Compound	Symmetry	Case	Method	Remark	Result
bare, unpassivated amorphous HfO$_{2}$	-	surface O atom (bonded to H and 2 Hf; donating an H bond to O; 0.2 Å above the adsorbate-free surface's top heavy atom) beside reacted H2O (split into OH (on Hf) and H (on O)), θ = 0.84 nm⁻²	r2SCAN on r2SCAN+rVV10 geometries	one small patch, and a learned potential made the glass; other products may be lower	Bader charge of O (ground state) -1.36 e; Bader charge of O (with the core hole, counting its charge) -0.85 e
bare Ir(111)	-	band of the antisymmetric C-H stretch of CH2 bonded to C and Ir (one mode per cell) at the reacting site before the step ZnEt* → Zn* + Et* (earlier: ZnEt2 dissociates at its bond to Et), 1.0 nm² cell	DFT (PBEsol)	such values missed their lab check in r2SCAN+rVV10	harmonic wavenumber 2995 cm-1
rearranged form of amorphous InGaZnO4 with OH, then modified (added HCl: 6.9 per nm²)	-	recoil ejection of ZnCl2 from the surface, kick along the outward normal to the group ZnCl2 as a whole, which has 2 Zn-Cl bonds to the surface and whose Zn lies 2.13 Å below the highest atom, 1.16 nm² cell at 0 K, one trajectory after a recoil of 2.843 eV	r2SCAN molecular dynamics	may be off, as the trajectory didn't conserve energy well; a learned potential made the glass	magnetic moment within the ZnCl2's atomic spheres (at 26.8 fs) 0.00 μB; magnetic moment within the ZnCl2's atomic spheres (at 55.3 fs) 0.00 μB; magnetic moment within the ZnCl2's atomic spheres (at 92.8 fs) 0.00 μB; magnetic moment within the ZnCl2's atomic spheres (at 140.8 fs) 0.00 μB; magnetic moment within the ZnCl2's atomic spheres (at 202.3 fs) 0.00 μB; magnetic moment within the ZnCl2's atomic spheres (at 271.3 fs) 0.00 μB
polar Pca2₁ HfO$_{2}$ with cation-site fractions of 6.25% La and 6.25% Ta	-	(001)-oriented film at +2% epitaxial strain, biaxial, one Hf$_{28}$La$_{2}$Ta$_{2}$O$_{64}$ special quasirandom structure, uniform switching through the Pbcm phase, oxygen ions passing through the cation planes	r2SCAN+rVV10	-	volume per cation site (at the transition state) 33.62 Å³; theoretical band gap (at the transition state) 3.92 eV
an O vacancy in amorphous In-Al-Zn oxide (In:Al:Zn = 3:1:2)	-	Fermi level at the conduction band minimum, against ½O2	HSE06 (relaxed in HSE06)	a learned potential made the glass; not checked against measurements	standard deviation over sites of the formation energy (charge +2) 0.70 eV
hydroxylated α-Al2O3(0001), with 15.3 bridging OH per nm²	-	reaction O-ZnEt* + H2O → O-Zn(OH)* + C2H6 (co-reactant's ligand exchange; following O-H* + ZnEt2 → O-ZnEt* + C2H6; the grafted Zn is bonded to one O and two OH of the surface), 1.37 nm² cell	transition-state theory on rev-vdW-DF2//r2SCAN+rVV10	r2SCAN+rVV10 missed its lab check on barriers; the reference surface relaxed to a lower form	log10 of the rate of crossing the barrier in s⁻¹ (from the gas at 1 Torr, per free site, 100 °C) -7.2; log10 of the rate of crossing the barrier in s⁻¹ (from the gas at 1 Torr, per free site, 200 °C) -5.1; log10 of the rate of crossing the barrier in s⁻¹ (from the gas at 1 Torr, per free site, 300 °C) -3.7; log10 of the rate of crossing the barrier in s⁻¹ (from the gas at 1 Torr, per free site, 400 °C) -2.7; log10 of the rate constant of crossing the barrier in s⁻¹ (from the adsorbed state, 100 °C) -4.8; log10 of the rate constant of crossing the barrier in s⁻¹ (from the adsorbed state, 200 °C) -1.1
amorphous In-Zn mixed oxide with a molar In-to-Zn ratio of 5:1	-	O atom (bonded to 3 In and 1 Zn at 2.01 to 2.31 Å), quenched structure 3, no defects	LAK on r2SCAN geometries	such values missed their lab check; a learned potential made the glass	quadrupole coupling C_Q of ¹⁷O -1.73 MHz
the reaction cyclo[CH2CH2CH2CH2CH]* → cyclo[CH2CH2CH2CHCH]* + H* on Al/Cu-terminated θ-CuAl2(101)	-	-	harmonic transition-state theory on RPBE//rev-vdW-DF2	-	log10 of the forward rate constant in s⁻¹ (200 °C) 2.6; log10 of the forward rate constant in s⁻¹ (300 °C) 4.3; log10 of the forward rate constant in s⁻¹ (400 °C) 5.6; log10 of the backward rate constant in s⁻¹ (300 °C, per site at unit coverages) 5.8
NH$_{2}$/NH$_{3}$-terminated GaN(0001) (3:1, one ligand on every top Ga) after HF adsorption at 1.0 nm⁻²	-	reaction HF(g) → HF(surface, split or whole), 1.05 nm² slab cell	HSE06//r2SCAN+rVV10	not checked against measurements; the polar slab has an unscreened field	mean reaction energy (from zero up to this coverage) -1.51 eV
otherwise clean InAs(110)	-	reaction AsH2* → AsH* + H* (decomposition of an adsorbed fragment; the group's H moves to a surface As atom that is three or more bonds from its site) at two bonded surface atoms (In-AsH2 and As-H), 1.57 nm² cell	r2SCAN+rVV10	this method missed its lab check on barriers; a higher saddle may lie on the way; the surface rearranged as it relaxed	activation barrier 1.19 eV; reverse barrier 0.32 eV
reaction Ni(acac)2* → Ni(CH3C(O)CHC(CH2)O)(acac)* + H* on Ni/Si-terminated NiSi(111) precovered with 3.9 CH3 per nm²	-	1.54 nm² cell, acac: acetylacetonate	harmonic transition-state theory on rev-vdW-DF2	this method missed its lab check on clean surfaces' barriers; any barrier to entering the layer is left out; may be too fast, as any rise to the separated fragments isn't counted	log10 of the reaction probability per collision from the gas (300 °C, if the layer doesn't block it) -4.7
cubic Y$_{2}$O$_{3}$	Ia$\bar{3}$	Zn on the Y site, charge +2, spin 3/2, on the Y site with 6 O at a mean 2.28 Å, about C3 symmetry, nucleus: Zn with 3 O at 1.94 Å, part of the defect, 2.91 Å from the atom with the most spin	PBEsol on HSE06 geometries	a lower, rearranged state exists; the ground state is unsure; the isotropic part lacks core polarization	isotropic ⁶⁷Zn hyperfine coupling a -3.56 MHz; axial ⁶⁷Zn hyperfine coupling b (A∥ = a + 2b) 0.04 MHz